Computed values

We ran DFT-r2SCAN on orthorhombic cobalt phosphosulfide [Pmn2₁] and found that its calculated minimum direct band gap is 1.099 eV. We ran SOGGA on the (001) surface of CaCu4P2 [P42/mnm] (3.7 Å film) and found that its calculated minimum direct band gap is 0.480 eV. We ran PBE0@PBE on the (112̄0) surface plane of rhombohedral potassium mercury phosphide (K₄HgP₂) [R3̄m] (5.6-Å-thick slab) and found that its calculated minimum direct band gap is 1.778 eV. When rhombohedral rubidium gold chloride (Rb₂AuCl) [R3̄m] is calculated with DFT-PBEsol, the calculated minimum direct band gap is 3.010 eV. We ran DFT-HSE06 on the (010) surface plane of monoclinic Cu₂HgSiSSe₃ [Cm] (8.0-Å-thick slab) and found that its calculated minimum direct band gap is 2.013 eV. We ran DFT-HSE06 on the (100) surface plane of tetragonal indium gallium aluminum telluride (In₂GaAlTe₄) [I4̄2m] (4.1-Å-thick slab) and found that its calculated minimum direct band gap is 1.050 eV. When Bi2O3 [Pbcn] is calculated with DFT-HSE06, the calculated minimum direct band gap is 3.102 eV. In experiments on Bi2O3 (β, tetragonal, P-421c), the band gap is 2.58 eV. We ran HSE12 on a sheet of monoclinic InGa₅Se₂S₄ [Cm] (1L) and found that its calculated minimum direct band gap is 3.450 eV. We ran DFT-HSE06 on orthorhombic yttrium molybdenum nitride (YMoN₃) [Ama2] and found that its calculated minimum direct band gap is 2.341 eV. We ran DFT-HSE06 on the (010) surface plane of monoclinic rubidium thallium oxide (RbTlO) [C2/m] (11.0-Å-thick slab) and found that its calculated minimum direct band gap is 1.943 eV. When the (100) surface of Ga3NPAs [Imm2] (7.4 Å film) is calculated with DFT-HSE06, the calculated minimum direct band gap is 0.783 eV. We ran r2SCAN+D3(BJ) on the (001) surface plane of tetragonal Ra₂GeO₄ [I4/mmm] (13.3-Å-thick slab) and found that its calculated minimum direct band gap is 2.425 eV. When the (110) surface plane of tetragonal magnesium mercury selenide (MgHgSe₂) [I4̄2d] (10.6-Å-thick slab) is calculated with HSE12, the calculated minimum direct band gap is 2.511 eV. When the (010) surface plane of orthorhombic CdSiN₂ [Pna2₁] (10.0-Å-thick slab) is calculated with DFT-PBEsol, the calculated minimum direct band gap is 1.803 eV. When the (001) surface plane of monoclinic indium aluminum selenide (InAlSe₂) [C2/c] (7.4-Å-thick slab) is calculated with HSEsol, the calculated minimum direct band gap is 1.993 eV. We ran DFT-PBEsol on the (11-20) surface of K2Hg2AsSb [P3m1] (9.3 Å film) and found that its calculated minimum direct band gap is 0.829 eV.